Calculated properties

When orthorhombic NbMo (Cmmm) (biaxial ε∥ = -3%, (001) plane) is calculated with LDA, the density of electronic states g(E) within roughly 0.2 eV on either side of the Fermi level is 0.582 states/eV per atom, the average band velocity magnitude at EF is 8.021 10⁵ m/s, the strain-induced change in total energy is 34.65 meV atom⁻¹ and the mean in-plane stress σ∥ (positive = tensile) is -11.58 GPa.
When trigonal LiAgGa₂Si₂ (P3̄m1) is calculated with SCAN, the density of electronic states g(E) within roughly 0.2 eV on either side of the Fermi level is 0.179 states/eV per atom.